Calculated properties

Compound  Space group  Case  Method  Shortest argon-copper distance [Å]  Shortest distance from Ar to any Cu site of the undistorted host lattice [Å]  Ar hop length [Å]
copper  Fm3̄m  diffusion of interstitial Ar, at rest Ar takes a site of Cu and pushes that atom out, at the highest saddle for diffusion in three dimensions, Ar next to 7 Cu  r²SCAN  2.15  1.47  1.08